Calculated properties

Within rev-vdW-DF2, an atomically thin sheet of CrPSe$_{4}$ [C2/m] (thickness 1 layer) is found to have a mean nearest-neighbour distance of 2.286 angstrom, a vertical height h between the lowest and highest atoms of 3.860 angstrom, a lattice parameter a of 7.538 angstrom and a b-axis length of 11.60 angstrom. Within rev-vdW-DF2, the (11-20) surface of Si3C2Sn [P3m1] (3.5 Å film) (remark: doubtful: it includes the strain energy of another functional's geometry) is found to have a γ$_{surf}$ of 0.7 J m-2.